Computed values

At the r²SCAN and r²SCAN+rVV10 level, SrCa5Te6 (space group C2/m) shows an electronic dielectric constant of 5.84, an ionic dielectric constant ε_ion of 5.31, a RI of 2.42, a double refraction of 0.001, a normal-incidence reflectance below the band gap of 0.172 and an αel of 58.0 Å³ per formula unit. According to r²SCAN and r²SCAN+rVV10, Ba2SiS4 (space group Pnma) has an electronic dielectric constant of 4.77, an ionic dielectric constant ε_ion of 9.97, a RI of 2.18, a double refraction of 0.057, a normal-incidence reflectance below the band gap of 0.138 and an αel of 24.1 Å³ per formula unit. According to DFT-HSE06, Ag2MnTeO6 (space group R3) has an electronic dielectric constant of 5.10, a RI of 2.26, a double refraction of 0.170, a normal-incidence reflectance below the band gap of 0.149 and an αel of 17.6 Å³ per formula unit. At the PBEsol+U level, SrRuO3 (space group C222_1) (remark: has imaginary modes) shows an electronic dielectric constant of 9.82, a RI of 3.13, a double refraction of 0.365, a normal-incidence reflectance below the band gap of 0.267, an αel of 11.3 Å³ per formula unit and a highest polar LO phonon frequency of 708 cm-1. According to r²SCAN and r²SCAN+rVV10, CsAuTe (space group Pmma) has an electronic dielectric constant of 5.55, an ionic dielectric constant ε_ion of 2.69, a RI of 2.36, a double refraction of 0.745, a normal-incidence reflectance below the band gap of 0.163 and an αel of 16.8 Å³ per formula unit. At the DFT-HSE06 level, PbBeF4 (space group Pnma) shows an electronic dielectric constant of 2.50, a RI of 1.58, a double refraction of 0.013, a normal-incidence reflectance below the band gap of 0.051 and an αel of 6.48 Å³ per formula unit. Experimentally, PbBeF4 (phase not stated) has a refractive index of 1.612 (at 589 nm, least principal value). At the r²SCAN and HSE06 level, AgMn(SeO4)2 (space group C2/m) (remark: has imaginary modes) shows an electronic dielectric constant of 3.59, a RI of 1.89, a double refraction of 0.093, a normal-incidence reflectance below the band gap of 0.095, an αel of 17.8 Å³ per formula unit and a highest polar LO phonon frequency of 949 cm-1. At the DFT-HSE06 level, CuInO(PO4) (space group Pnma) shows an electronic dielectric constant of 3.30, a RI of 1.82, a double refraction of 0.070, a normal-incidence reflectance below the band gap of 0.084 and an αel of 9.83 Å³ per formula unit.